{"formula": "CuMg3O4", "sg": "No. 166", "xc": "MACE-MPA-0 (machine-learned potential)", "heat of formation [eV per atom]": -2.2}
{"formula": "BiAl2Rb2AsH2", "sg": "No. 6", "case": "uniaxial strain ∥ [010]: -2.4%, transverse dimensions constant", "xc": "r2SCAN", "effective mass of electrons [m0]": 0.16}
{"formula": "ZnCu6Ni", "sg": "No. 123", "xc": "SevenNet-0 (machine-learned potential)", "average volume per atom [Å³/atom]": 12}
{"formula": "CaFeOS", "sg": "Cmc21", "xc": "MACE-MPA-0 (machine-learned potential)", "K0 [GPa]": 52}